MACE-MPA-0 (machine-learned potential) run on hexagonal SnSi2Ge3 (P63mc, hexagonal), neutral antisite Si on the Ge sublattice (SiGe) (next to 3 Si and 1 Sn), 36-atom cell, μ_i = μ_i(pure element) finished: E_f = 0.02 eV
r²SCAN run on rhombohedral AuK5P2 (R-3m, rhombohedral), (11-20) slab, 11.1 Å thick (remark: doubtful: it includes the strain energy of another functional's geometry) finished: specific surface energy = 0.39 J m⁻²
HSE run on Cu2SiTe4 (I-42m) finished: DOS near E_F (about ±0.4 eV) = 0.502 states/eV per atom
DFT-LDA run on hexagonal Al3RuTa2 (P63/mmc, hexagonal), neutral antisite Ta on the Ru sublattice (TaRu), 36-atom cell, μ_i = μ_i(pure element) (remark: doubtful: it includes the strain energy of another functional's geometry) finished: E_f = 1.88 eV
r²SCAN run on orthorhombic Pd2Rb3CsH4 (Amm2, orthorhombic) finished: volume = 24.6 Å^3/atom
GGA-PBEsol run on tetragonal Ga6Ir4Y (I-42m, tetragonal) (remark: without LO-TO splitting) finished: ω_max(Γ) = 284 1/cm
r²SCAN run on columbite-type tin dioxide, Ir substitutional on Sn (IrSn), sublattice concentration 1/8 finished: a-axis length = 4.680 Å, lattice parameter b = 5.722 Å, lattice parameter c = 5.264 Å, mean distance between the dopant and its 6 nearest neighbours = 2.015 Å, volumetric strain based on volume per atom = -0.980 %
rev-vdW-DF2 run on WMoGe2Si2 (P4/mmm) finished: DOS near E_F (about ±0.2 eV) = 0.142 states/eV per atom
GGA-PBEsol run on cadmium tin phosphide chalcopyrite, Sc substitutional on Cd (ScCd), sublattice concentration 1/8 finished: energy of substitution = -0.87 eV
HSE03 run on In2MgAs2, slab model of the (10-10) surface, film thickness ~10 Å, plane indexed on the ordered lattice, Ga replacing the outermost In atoms (remark: doubtful) finished: DOS near E_F (about ±0.2 eV) = 0.500 states/eV per atom
r2SCAN+SOC run on tetragonal Sc2La2Sb2P (I4/mmm, tetragonal), (100) slab, 12.0 Å thick finished: vacuum work function = 3.20 eV
HSE run on tetragonal Rh5FeMg4 (P4/mmm, tetragonal), (101) slab, 12.0 Å thick finished: DOS near E_F (about ±0.2 eV) = 0.299 states/eV per atom, max. atomic spin moment m_s = 3.699 μB